## reactant complex of the gas-phase protolysis Rh(acac)(cod) + (CH3)2NNH2 → Rh(CH3N(CH3)NH)(cod) + Hacac, singlet; Hacac: acetylacetone (enol), acac: acetylacetonate, cod: 1,5-cyclooctadiene
ωB97X-D3(BJ) results
d(Rh–O) for the bond broken by the reaction: 2.06 Å
MBO(Rh–O) for the bond broken during the reaction: 0.59
d(H–N) for the bond broken by the reaction: 1.02 Å
MBO(H–N) for the bond broken during the reaction: 0.98
r(Rh–N) for the bond made in the reaction: 2.44 Å
Mayer bond index of the Rh-N bond that the reaction creates: 0.19

## hydroxylated m-ZrO₂(1̄11) at a bridging OH coverage of 4.5 nm⁻², C atom (bonded to 2 H and 2 C; one of 2 alike) of intact adsorbed BuNH2, coverage 0.75 per nm²
r2SCAN+rVV10 results
remark: a bond of the surface opens
C–H bond length: 1.10 Å
d_min(C–C): 1.52 Å
largest bonded C–C distance: 1.53 Å
vertical distance above the highest heavy atom of the adsorbate-free surface: 2.2 Å

## MgZnO₂ (Pmc21) with 12.5% of the Zn sites occupied by In (2.6×10²¹ cm⁻³), ordered alloy, periodic array of neutral dopants, at the undoped r2SCAN lattice, no spin-orbit coupling
LAK on r2SCAN geometries results
remark: not checked against measurements; the Fermi level is uncertain
E_F − E_C: 1.398 eV

## amorphous In-Zn oxide (In:Zn = 2:1), O atom (bonded to 4 In; 3.25 Å from the defect) at interstitial H (charge +1; as a hydroxyl; nearest metals Zn at 2.4 Å, In at 2.6 Å, Zn at 2.8 Å, In at 2.9 Å and In at 2.9 Å)
r²SCAN results
remark: such values missed their lab check; a learned potential made the glass
¹⁷O QCC (C_Q): -1.93 MHz
electric field gradient asymmetry parameter: 0.23

## OH-terminated α-cristobalite SiO₂(101) bearing 4.9 single Si–OH groups per square nanometer, O atom (in C7H9MgO3; bonded to C and O; one of 2 alike) of the adsorbed product of the step O-Mg(EtCp)* + O3 → O-Mg(EtCpO3)* (earlier: Mg(EtCp)2 binds at O-H and loses EtCp as EtCpH), coverage 0.61 per nm²
PBEsol ΔSCF on r2SCAN+rVV10 geometries results
remark: its lab check passed, but had no case like this; the product may have lower forms; less sure, as electrons probably drifted into a level that the hole pulls down
O 1s binding energy (referenced to the vacuum level of the adsorbate-free surface, calibrated to one measured line): 538.07 eV
O 1s CLS relative to the substrate component: 0.13 eV

## molybdenum monophosphide (P6̄m2, No. 187), substitutional Sc on the Mo site (Sc_Mo)
r²SCAN results
QTAIM atomic charge q(Sc): 1.51 e
magnetic moment on the Sc atom: 0 Bohr magnetons
relaxation volume ΔV_rel: 6.3 Å3
minimum Sc-P distance: 2.53 Å
minimum Sc-Mo distance: 3.18 Å

## gaseous Sc(CH3S)Cl2
ωB97X-D3(BJ) results
μ: 2.07 D

## o-hafnium dioxide (Pca2₁, No. 29), substitutional Re on the Hf site (Re_Hf), in the growth that favours it most, with chemical potentials relative to the elements of 0 eV for Re and -6.41 eV for Hf
r2SCAN with HSE06 band edges results
remark: not checked against measurements
charge-state -4 formation energy (E_F at the VB maximum): 20.56 eV

## F-43m GaSb containing 5.5×10²⁰ cm⁻³ of C_Ga defects (3.12% of Ga sites), periodic array of neutral dopants, at the undoped r2SCAN+rVV10 lattice, site symmetry -43m
r²SCAN results
remark: not checked against measurements
average C nearest-neighbor distance: 2.342 Å
magnitude of the C off-centring from the lattice site: 0.00 Å
average distance from the original host atom to its nearest neighbors before substitution: 2.643 Å

## Ir in place of one Nb atom 4.1 Å below the Si-terminated NbSi2(10-12) surface
BEEF-vdW on rescaled rev-vdW-DF2 geometries results
remark: the same calculation in rev-vdW-DF2 missed its lab check on pure metals
E_sub (Ir replacing Nb, solid Ir and Nb as references): 0.99 eV

## CH₃OH adsorbed on the (211) face of rhodium with an existing adlayer of 1.7 EtCp/nm², 1.78 nm² cell
rev-vdW-DF2 results
Bader net charge Q_ads: -0.01 e
adsorption-induced work function change: -0.10 eV
highest adsorbate normal-mode frequency (harmonic approximation): 3201 cm^-1

## (2×1) Si(100) with H on every dimer atom, one each, etch step I(g) → I (on its neighbour Si), with the surface's Si-Si (the named bond) parted, and Si-H formed (the first reaction of I• near the Si-Si dimer bond of (*Si)2(*SiH)SiI), 1.18 nm² cell
rev-vdW-DF2//r2SCAN+rVV10 results
remark: not checked against measurements; without the halogen atom's spin-orbit coupling
energy change from the separated reactants to the product: -0.94 eV

## amorphous In-Zn oxide (In:Zn = 5:1), O atom (neighbours Zn at 2.06 Å (which has 5 O), In at 2.07 Å (5 O), In at 2.13 Å (5 O), In at 2.52 Å (4 O); 3.06 Å from the defect) at an O vacancy holding one H (charge -1; as H on metal; the missing O was bonded to 4 In; nearest metals In at 1.9 Å, In at 2.0 Å, In at 2.3 Å, In at 2.9 Å and Zn at 3.7 Å)
HSE06 ΔSCF on r2SCAN geometries results
remark: not checked against measurements; a learned potential made the glass; it may ionize in a larger cell; metals trap two of the electrons, and in HSE06 such forms are almost never as stable as charge +1; without the cell's charged background, about 0.2 eV higher per unit of positive charge
ΔBE(O 1s) relative to the O mean in the defect-free film: -0.43 eV

## substitutional Sn on the Zr site in amorphous Zr₄₁Si₁₁N₄₈, mean over sites
PBEsol on r2SCAN geometries results
remark: not checked against measurements; a learned potential made the glass; some hops differ from the host atom's; sites were chosen for an easy hop of the host's atom
attractive interaction energy with a neighbouring Zr vacancy (negative if repulsive): 0.14 eV

## amorphous In-Ga-Zn oxide (In:Ga:Zn = 1:3:2), In atom (bonded to 5 O; 3.86 Å from the defect) at an O vacancy holding one H (charge -1; as H on metal; the missing O was bonded to 2 Ga and 1 Zn; nearest metals Ga at 1.6 Å, Zn at 1.7 Å, Ga at 1.9 Å, Ga at 2.9 Å and Zn at 3.4 Å)
r²SCAN results
remark: such values missed their lab check, which had only other elements; a learned potential made the glass; it may ionize in a larger cell; metals trap two of the electrons, and in HSE06 such forms are almost never as stable as charge +1
¹¹⁵In quadrupolar coupling constant C_Q: 270 MHz
electric field gradient asymmetry parameter: 0.56

## Co (Fm-3m), Mn-F pair (Mn on Co's site and F off-centre on a vacant Co site), 108-site supercell, 3.76 Å apart, on lattice sites 4.30 Å apart, sharing 2 host neighbours, F beside 4 Co
r²SCAN results
minimum F-Co distance: 2.09 Å
offset Δr(F) from the lattice site: 0.69 Å

## non-crystalline In–Ga–Zn oxide with [In]:[Ga]:[Zn] = 3:1:1, O atom (neighbours Zn at 1.91 Å (which has 4 O), Zn at 1.97 Å (3 O), In at 2.04 Å (4 O); 2.39 Å from the defect) at an O vacancy (charge 0; the missing O was bonded to 2 In and 2 Zn; nearest metals Zn at 1.6 Å, Zn at 1.8 Å, In at 1.8 Å, In at 2.5 Å and Zn at 3.7 Å), 1 eV broadening, energy scale calibrated to ZnO's measured peak
r2SCAN with a full core hole results
remark: such values missed their lab check; a learned potential made the glass
O K-edge XANES onset energy at σ = 0.25 Mb: 530.59 eV
absorption-weighted mean photon energy ⟨E⟩ at the O K edge from 528 to 548 eV: 538.43 eV
O K-edge NEXAFS peak position (1st of 2): 532.1 eV
energy position of oxygen K-edge XANES peak 2 of 2: 536.9 eV

## amorphous La2Hf2O7, reaction La-O + HF → La-F + H-O of one molecule with one La-O bond, at one 2.43 Å bond picked for a low transition state, with the attacked La bonded to 5 O, and the leaving O to 1 Hf and 2 La at angles of 118° and 129° to the bond
r2SCAN on r2SCAN+rVV10 geometries results
remark: the same calculation in r2SCAN+rVV10 missed its lab check on reaction energies; a learned potential made the glass; other bonds change too; the search is unsure in glasses with a metal; the molecule falls apart with no barrier; the attacked bond doesn't fully break
reaction energy ΔE referenced to the isolated molecule and the bare glass, negative if favorable: -1.73 eV

## non-crystalline In–Ga–Zn oxide with [In]:[Ga]:[Zn] = 2:1:3, O atom (bonded to 1 In and 3 Zn; 3.48 Å from the defect) at interstitial H (charge +1; as a hydroxyl; nearest metals Zn at 2.2 Å, Zn at 2.4 Å, Zn at 2.4 Å, Zn at 2.5 Å and Zn at 3.2 Å)
r²SCAN results
remark: not checked against measurements; a learned potential made the glass; includes a lasting rearrangement of the glass; without the cell's charged background, about 0.2 eV higher per unit of positive charge; with the core hole its sign may differ
initial-state contribution to the O 1s binding energy shift from the average over O atoms in the defect-free film: 0.10 eV
O 1s BE shift (initial state only, same atom, defective minus pristine): 0.04 eV

## BN (F-43m), Bi on B's site
HSE results
nearest-neighbor Bi-N distance (charge state +2): 1.91 Å
Δr(Bi) from the lattice site, q = +2: 0.01 Å
nearest-neighbor Bi-N distance (charge state +1): 1.97 Å
Δr(Bi) from the lattice site, q = +1: 0.00 Å
nearest-neighbor Bi-N distance (charge state 0): 2.02 Å
Δr(Bi) from the lattice site, q = 0: 0.02 Å

## melt-quenched amorphous InGaZnO₄ (quench rate 270 K/ps), O atom (bonded to 2 Ga and 1 Zn; 3.41 Å from the defect) at an O vacancy with one H 3.5 Å away (charge -1; as H on metal; the missing O was bonded to 1 In and 3 Zn; the metals nearest to the vacant site are In at 1.6 Å, In at 1.8 Å, Zn at 2.0 Å, Zn at 3.6 Å and In at 3.9 Å)
LAK on r2SCAN geometries results
remark: such values missed their lab check; a learned potential made the glass; metals trap two of the electrons, and in HSE06 such forms are almost never as stable as charge +1; includes a lasting rearrangement of the glass
¹⁷O QCC (C_Q): 5.32 MHz

## Cl:Si₀.₅Ge₀.₅(100)-(2×1) with both atoms of every dimer singly Cl-terminated, C atom (bonded to H and 2 C; one of 3 alike) of intact adsorbed pyridine, coverage 0.82 per nm²
r2SCAN on r2SCAN+rVV10 geometries results
remark: one random arrangement of the alloy; a bond of the surface opens
ground-state Bader charge of C: 0.13 e
highest minus lowest initial-state C 1s core-level shift (CLS) among like atoms: 0.34 eV

## polar Pca2₁ phase of Hf₀.₅Zr₀.₅O₂ with 6.25 cat.% La and 3.12 cat.% W, stress-free, one quasi-random Zr15Hf14La2WO64 cell, uniform polarization reversal with oxygen crossing the cation planes, through Pbcm
r2SCAN+rVV10 results
remark: this method missed its lab check; real films switch at far lower fields
homogeneous-switching coercive field from the path's steepest slope, forward: 15.6 MV/cm
ideal coercive field from the steepest point of the switching energy profile, backward: 15.5 MV/cm

## carborundum (F4̄3m, No. 216), N_Si at the Si core of the 30° Shockley partial dislocation, Burgers vector 1/6⟨112⟩, line along ⟨110⟩, glide plane (111), core structure: glide set, with its core atoms paired along the line, one defect per 12.3 Å of line
r²SCAN results
remark: this method missed its lab check in Si
defect–dislocation binding energy for q = +1, positive for attraction: 2.92 eV
defect–dislocation binding energy for q = 0, positive for attraction: 3.31 eV

## reaction Ru(Me-amd)2(CO)2* → Ru(CH3NC(CH3)NCH2)(Me-amd)(CO)2* + H* on Ru(0001) precovered with 15.7 Zn per nm², 1.59 nm² cell, Me-amd: N,N'-dimethylacetamidinate
r2SCAN+rVV10//rev-vdW-DF2 results
remark: the same calculation in rev-vdW-DF2 missed its lab check on clean surfaces' barriers; the clean surface was searched harder than the layer; it binds differently on the clean surface
TS energy shift, covered minus clean surface, gas-referenced: 5.59 eV

## titanium disilicide (Cmcm, No. 63), Rh diffusing by the vacancy mechanism, on Ti's site, paired with a vacancy of Ti, axes a < c < b
optB86b-vdW on r2SCAN geometries results
remark: the same calculation in r2SCAN missed its lab check
activation energy of diffusion at a fixed vacancy concentration: 3.89 eV

## β-gallia, vacancy-C pair (Va_O–C_O), charge -1, spin 1/2, on the O site with 3 Ga at a mean 1.91 Å and the O site with 4 Ga at a mean 2.01 Å, about Cs symmetry, nucleus: O with 4 Ga at 1.89 to 2.06 Å, 1.89 Å from the atom with the most spin
HSE results
remark: this charge is never the stable one
principal component of A(¹⁷O) with the smallest absolute value: -35.9 MHz
principal component of A(¹⁷O) with the second-largest magnitude: -36.3 MHz
¹⁷O HFC principal value A_ii (greatest in magnitude): -62.1 MHz
core spin-polarisation contribution to A_iso(¹⁷O): 6.46 MHz

## initially bare Ir(100), after adsorbing 6.8 S per nm², 1.18 nm² cell
r2SCAN+rVV10 results
remark: from a provisional projection
average back-bond ICOHP to Ir before surface modification (bonds that stay intact, surface Ir that receives 2 added S): -1.62 eV
final-state average ICOHP of the unbroken back bonds to Ir of surface Ir atoms having 2 added S neighbors: -1.37 eV

## second intermediate in the aqueous cleavage of the Si-P bond of SiF3-PH2 (a cluster model of phosphorus-doped silicon) by OH⁻, 3 further explicit waters, etchant at 1 mol/L, associative path; at this point: with the bond broken and a new group on the center
B3LYP-D4/C-PCM results
Si(central)–P(leaving) bond length: 4.159 Å
length of the new Si-O bond: 1.576 Å
∠(new ligand–central atom–leaving group): 36 °

## reaction Mo(CH2CHCH2)Cp(CO)2* → Mo(CH2CHCH)Cp(CO)2* + H* on Mo(110) precovered with 9.1 CO per nm², 1.75 nm² cell
harmonic transition-state theory on r2SCAN+rVV10//rev-vdW-DF2 results
remark: the same calculation in rev-vdW-DF2 missed its lab check on clean surfaces' barriers; may be too fast, as any rise to the separated fragments isn't counted
log10 of the rate constant of the forward reaction in s⁻¹ at 200 °C: 9.1
log10 of the rate constant of the forward reaction in s⁻¹ at 300 °C: 9.9
log10 of the rate constant of the forward reaction in s⁻¹ at 400 °C: 10.5

## Co adatom at a close-packed Pd(100) step
transition-state theory on r2SCAN+rVV10 with PBEsol's prefactor results
remark: this method missed its lab check on barriers; the slab's magnetism may be an artefact
hopping rate per path for step descent at 25 °C: 2.5e-08 s⁻¹
hopping rate per path for step descent at 100 °C: 0.00029 s⁻¹
hopping rate per path for step descent at 250 °C: 12 s⁻¹
hopping rate per path for step descent at 400 °C: 4600 s⁻¹

## third intermediate in the aqueous cleavage of the Ge-Ge bond of Ge(OH)2F-GeH3 (a cluster model of germanium) by F⁻, 3 further explicit waters, etchant at 1 mol/L, associative path; at this point: with the bond broken and a new group on the center
B3LYP-D4/C-PCM results
d(Ge–Ge) for the bond to the leaving group: 4.389 Å